rubidium sodium magnesium oxide (RbNaMgO2) [C2/c] by r²SCAN -> shortest distance from Mg to its first shell of neighbours 1.981 Å, longest distance from Mg to its first shell of neighbours 2.009 Å
magnesium yttrium selenide (MgY4Se7) [Cm] by GGA-PBEsol -> shortest distance from Mg to its first shell of neighbours 2.661 Å, longest distance from Mg to its first shell of neighbours 2.754 Å
MgHg3S2Te2 [Pm] by r²SCAN -> shortest distance from Mg to its first shell of neighbours 2.428 Å, longest distance from Mg to its first shell of neighbours 2.428 Å